Calculated properties

MACE-MPA-0 (machine-learned potential) run on B11 CuTi(110) surface, 4.4 Å slab finished: surface energy σ = 1.56 J m⁻²
r2SCAN run on B1 magnesium monosulfide(001) surface, 15.5 Å slab finished: surface energy σ = 0.50 J m⁻²
PBE run on AlInAsSb(11-20) surface in R3m, 4.4 Å slab finished: surface energy σ = 0.40 J m⁻²
r2SCAN run on PbHgS2 in R3m, (11-20) surface, 4.1 Å film finished: surface energy σ = 0.15 J m⁻²
PBE run on Pt3Gd(111) surface in Pm-3m, 7.1 Å slab (remark: doubtful: it includes the strain energy of another functional's geometry) finished: surface energy σ = 1.39 J m⁻²
PET-OMat-S (machine-learned potential) run on cadmium(II) selenide(11-20) surface in P63/mmc, 6.1 Å slab finished: surface energy σ = 0.22 J m⁻²
r2SCAN run on InScLi2O4(100) surface in I-4m2, 4.2 Å slab finished: surface energy σ = 0.93 J m⁻²
PBE run on ordered Ga0.5Al0.5Sb(010) surface in Pmc21, 22.5 Å slab (remark: doubtful: it includes the strain energy of another functional's geometry) finished: surface energy σ = 0.49 J m⁻²
PBE run on B1 yttrium(III) nitride(110) surface, 5.1 Å slab (remark: doubtful: it includes the strain energy of another functional's geometry) finished: surface energy σ = 2.50 J m⁻²
LDA run on ordered TiSi0.5Ge0.5(010) surface in C2/m, 7.3 Å slab (remark: doubtful: it includes the strain energy of another functional's geometry) finished: surface energy σ = 2.00 J m⁻²
LDA run on InSc2YN4(100) surface in I-4m2, 9.3 Å slab (remark: doubtful: it includes the strain energy of another functional's geometry) finished: surface energy σ = 1.27 J m⁻²
PBE run on ordered Pt2Ge0.5Si0.5(010) surface in C2/m, 8.0 Å slab finished: surface energy σ = 1.39 J m⁻²
MACE-MPA-0 (machine-learned potential) run on Ga2CO(11-20) surface in P3m1, 6.7 Å slab finished: surface energy σ = 0.78 J m⁻²
PBEsol run on IrGe(001) surface in Pnma, 6.3 Å slab finished: surface energy σ = 1.69 J m⁻²
MACE-MPA-0 (machine-learned potential) run on FeCo6 in R-3m, (11-20) surface, 6.1 Å film finished: surface energy σ = 2.48 J m⁻²
PET-OMat-S (machine-learned potential) run on Ga2SbBi(11-20) surface in R3m, 6.7 Å slab finished: surface energy σ = 0.37 J m⁻²